First-principles data

chalcopyrite copper indium selenide [I4̄2d] / the relaxation of a second structure type (r2SCAN+rVV10) / calculated change in the Kohn–Sham gap on adopting the α-NaFeO₂ structure type: 0.00 eV / volume change on transformation to the α-NaFeO₂-type structure: -17.6 %
ordered In₀.₅Al₀.₅Bi [I4̄2d] / the relaxation of a second structure type (r2SCAN+rVV10) / calculated change in the Kohn–Sham gap on adopting the α-NaFeO₂ structure type: 0.00 eV / volume change on transformation to the α-NaFeO₂-type structure: -19.4 %